| Compound | Symmetry | Functional | Remark | ΔEf [eV per atom] | measured |
|---|---|---|---|---|---|
| rock-salt ZnTe | Fm-3m | r2SCAN | - | -0.23 | ZnTe (F-43m): formation enthalpy = -28.1 kcal/mol, or -0.609 eV/atom (298 K) |
| Hg2SeTe | I-42d | r2SCAN | - | -0.22 | - |
| SrInSn | #186 | HSE06 | - | -0.44 | - |
| IrZn6 | Fm-3m | HSE06 | doubtful: it includes the strain energy of another functional's geometry | -0.17 | - |
| PdPtAs4 | P21/c | MS2 | doubtful: it includes the strain energy of another functional's geometry | -0.48 | - |
| Sc2As | #129 | mBEEF | - | -1.04 | - |
| Mg6LaTi | #123 | r2SCAN | not the ground state | 0.04 | - |
| SrCaNCl | #164 | PET-OMat-S (machine-learned potential) | - | -1.58 | - |
| SrCdSbH | #156 | PBEsol | - | -0.56 | - |
| IrPdZnGa | #216 | r2SCAN+rVV10 | - | -0.49 | - |
| CrPt | #123 | RPA@PBEsol | not the ground state; doubtful: it includes the strain energy of another functional's geometry | -0.22 | - |
| Ca2LaTaO6 | #148 | r2SCAN+rVV10 | - | -3.40 | - |
| CsK2OCl | #127 | SevenNet-l3i5 (machine-learned potential) | - | -1.38 | - |
| Zr4CoAg | P4/mmm | PBEsol | - | -0.17 | - |
| AlVO4 | Cmcm | LDA | - | -2.98 | - |
| In4BAs4Sb | #160 | HSE06 | doubtful: it includes the strain energy of another functional's geometry | -0.01 | - |
| CsYIn2BrCl5 | #1 | HSE06 | - | -1.76 | - |
| HfSn2S5Se | #156 | LDA | - | -0.88 | - |
| LuScV2O8 | I-4 | r2SCAN | - | -3.17 | - |
| MAX-phase Zr2GaC | - | r2SCAN+SOC | - | -0.87 | - |
| WF3 (tungsten trifluoride) | #12 | optB88-vdW | doubtful: it includes the strain energy of another functional's geometry | -2.27 | - |
| Ta6AlSn | #200 | PBEsol | - | -0.09 | - |
| Cu2SiS2Se | #44 | HSE06 | - | -0.54 | - |
| Y3CuIn2Al3 | P-62m | PBEsol | - | -0.50 | - |